First-principles data

| formula | system | functional | remark | binding energy (positive if bound) relative to interstitial H 4.9 Å into the amorphous Al2O3 (Fermi level at the VBM of bixbyite In2O3) [eV] | binding energy (positive if bound) relative to interstitial H 4.9 Å into the amorphous Al2O3 (Fermi level at the CBM of bixbyite In2O3) [eV] |
|---|---|---|---|---|---|
| vacant O site with hydrogen introduced, located close to where amorphous Al2O3 meets the (001) face of bixbyite In2O3 | 5.2 Å into the amorphous Al2O3 from interface 1 | DFT-r2SCAN | one site in one model; the defect moves or rebonds away from this site; a lower structure may be missing; the passivant doesn't stay bonded at the defect; includes a wider rearrangement of the stack; not checked against measurements | 0.59 | 0.59 |